Computed values

With HSE06, we obtain for the Hf–Al complex (HfZr–AlZr) in monoclinic ZrO<sub>2</sub> (charge 0, spin 1/2, about C1 symmetry, nucleus: Zr with 7 O at 2.03 to 2.33 Å, 2.33 Å from the atom with the most spin) (remark: a lower, rearranged state exists; the isotropic part lacks core polarization) a ⁹¹Zr dipolar hyperfine term T (A∥ = a<sub>iso</sub> + 2T) of 0.63 MHz.
With r2SCAN on HSE06 geometries, we obtain for the W–Si complex (WHf–SiHf) in ZrHfO<sub>4</sub> (Pc, no. 7) (polar orthorhombic phase, Hf and Zr in alternate (001) planes, charge -1, spin 3/2, about C1 symmetry, nucleus: Zr with 7 O at 2.06 to 2.30 Å, 3.34 Å from the atom with the most spin) (remark: hardly checked against measurements for such a metal; the isotropic part lacks core polarization; in a test radical the isotropic part was over 25% off the all-electron value) a ⁹¹Zr dipolar hyperfine term T (A∥ = a<sub>iso</sub> + 2T) of 0.27 MHz.
Calculations on the La–La complex (LaZr–LaZr) in zircon (ZrSiO<sub>4</sub>) (charge +2, spin 2, about C2 symmetry, nucleus: Zr with 8 O at 2.05 to 2.30 Å, 2.11 Å from the atom with the most spin, mean of 2 alike) with PBEsol on HSE06 geometries (remark: the defect's images may have set the spin's place; the isotropic part lacks core polarization) yield a ⁹¹Zr dipolar hyperfine term T (A∥ = a<sub>iso</sub> + 2T) of 0.12 MHz.
With HSE06, we obtain for Zr on Al's site next to Zr on Al's site in wurtzite AlN (P63mc) (charge -1, spin 1/2, about Cs symmetry, nucleus: Zr with 5 N at 2.11 to 2.62 Å, part of the defect and with the most spin) (remark: hardly checked against measurements for such a metal; the orbital term is left out, and may be large; the isotropic part lacks core polarization) a ⁹¹Zr dipolar hyperfine term T (A∥ = a<sub>iso</sub> + 2T) of 8.94 MHz.